Relaxed structures from a DFT study of the aqueous cleavage of the Sn-O bond of Sn(OH)3-OSn(OH)3 (a cluster model of SnO2) by HBr; 3 further explicit waters, its parts already together

They can include metastable forms and fragments. Learned potentials proposed many of the starting structures.

The products' complex (1 Br, 13 H, 10 O and 2 Sn atoms, singlet), relaxed in B3LYP-D4 in a continuum of water:
26
pbc="F F F"
O -3.661 -1.6 -0.284
Sn -2.209 -0.402 -1.029
O 0.18 0.057 1.817
O -3.234 0.058 -2.672
O -0.758 0.979 -1.887
Sn 2.182 0.578 0.962
O 1.167 1.7 -0.426
O 4.002 0.745 0.091
O 2.932 -0.834 2.196
Br 2.352 2.595 2.628
O -1.977 0.813 0.566
O 1.696 -1.025 -0.469
O -0.701 -1.736 -1.123
H -3.407 -1.965 0.579
H -0.649 0.41 1.349
H -4.071 -0.435 -2.694
H 0.943 2.578 -0.078
H 2.167 -1.85 -0.268
H 2.302 -1.07 2.894
H 0.044 1.242 -1.283
H 0.071 0.242 2.765
H -2.716 0.708 1.189
H -0.398 0.717 -2.75
H 0.733 -1.286 -0.676
H 3.968 1.38 -0.641
H -0.957 -2.599 -0.758
